Crystal & System & Method & Remark & Work function of the bare surface [eV] \\
\hline
bare Cu(100) & ordered monolayer of the phosphonic acid C12H27O3P (R-PO(OH)2 → RPO3* + H2, R = dodecyl), 5.26 molecules per nm², 2 per cell & optB88-vdW on rev-vdW-DF2 geometries & not checked against measurements; noisy by about 0.05 eV & 4.83 \\
Mo(110) (clean surface) & ordered monolayer of the phosphonic acid C12H27O3P (R-PO(OH)2 → RPO3* + H2, R = dodecyl), 3.58 molecules per nm², 1 per cell & optB88-vdW on rev-vdW-DF2 geometries & not checked against measurements; noisy by about 0.05 eV & 4.85 \\